Calculated properties

When RbClO4 (#11) is calculated with r2SCAN+rVV10, the magnetization M is 0.00 μ_B/atom.
When Ag3Zn (#187) is calculated with DFT (r2SCAN), the magnetization M is 0.00 μ_B/atom.
When FeNi6Si (#123) is calculated with DFT (r2SCAN), the magnetization M is 0.77 μ_B/atom.
When GeSi19C20 (#6) is calculated with r2SCAN+rVV10, the magnetization M is 0.00 μ_B/atom.
We ran r2SCAN+rVV10 on KNa2SbSe3 (#198) and found that its magnetization M is 0.00 μ_B/atom.
When CsNO3 (#160) is calculated with HSEsol, the magnetization M is 0.00 μ_B/atom.
We ran hybrid DFT (HSE06) on Hg2SiO4 (#70) and found that its magnetization M is 0.00 μ_B/atom.
When CsLaAu2Sb2 (#194) is calculated with DFT (r2SCAN), the magnetization M is 0.00 μ_B/atom.
When Cu2InGaS4 (#121) is calculated with DFT (r2SCAN), the magnetization M is 0.00 μ_B/atom.
We ran r2SCANh on CuZn7Al7GeP8S8 (#160) and found that its magnetization M is 0.00 μ_B/atom.
When NaTlCaLu4O8 (#13) is calculated with DFT (r2SCAN), the magnetization M is 0.00 μ_B/atom.
When Hf3In2N2 (R-3m) is calculated with DFT (r2SCAN), the magnetization M is 0.00 μ_B/atom.
We ran DFT (r2SCAN) on Pd6GaSb (P4/mmm) and found that its magnetization M is 0.00 μ_B/atom.
When K2MnBAsO6 (#4) is calculated with r2SCAN+U, the magnetization M is 0.00 μ_B/atom.
When NaLi2Ga2O3(BO3) (#36) is calculated with r2SCAN+rVV10, the magnetization M is 0.00 μ_B/atom.
When Al4Sn3Ta3S20 (#1) is calculated with DFT (r2SCAN), the magnetization M is 0.00 μ_B/atom.